formula	symmetry	system	functional	remark	result
AgIn2SbS2	I-4m2	-	PET-MAD-S 1.6 (machine-learned potential)	without LO-TO splitting	top zone-centre optical mode 267 1/cm
TiZrCN	R3m, No. 160	fixed HfZrCN cell	r²SCAN+SOC	-	mean density of states in a window of roughly ±0.2 eV centred on E_F 0.340 states/eV per atom; Fermi-surface average of v_F 6.044 10⁵ m/s
AgCu2Sn	I-4m2	-	r²SCAN+SOC	-	cell volume per atom 15.6 Å^3/atom
TiPt2Se6	P-3m1, No. 164	-	GFN1-xTB (tight binding)	doubtful: it relaxed to a cell whose proportions differ from the given one's by over 8%	lowest q = 0 optical phonon frequency ν_opt (minus sign if imaginary) -48.08 1/cm
ordered Mg0.4Zn0.6Se0.6S0.4	Cm, No. 8	-	DFT-PBEsol	-	enthalpy of formation -0.94 eV per atom
MgSc2O	R-3m	-	DFT-HSE06	-	bulk elastic modulus 82 GPa
WRu2Ir	Ama2, No. 40	-	DFT-HSE06	-	calculated energy band gap 0.00 eV
chalcopyrite-ordered GaAs0.5Sb0.5	-	-	DFT (LDA)	-	cell volume per atom 24.9 Å^3/atom